Calculated properties

Crystal & Space group & Case & Functional & Result \\
\hline
ordered Hf$_{0.5}$Zr$_{0.25}$Ti$_{0.25}$O$_2$ & P-42m, tetragonal & (001) biaxial strain, ε = +1% & DFT (PBEsol) & lowest optical phonon at the zone centre (negative if imaginary) 101.8 cm⁻¹; mean electronic relative permittivity 5.643; long-wavelength refractive index (mean over directions) 2.376; birefringence (extraordinary less ordinary index) 0.001 \\
AuSnAs & C2, monoclinic & - & PET-OMat-S (machine-learned potential) & lowest optical phonon at the zone centre (negative if imaginary) 50.21 cm⁻¹ \\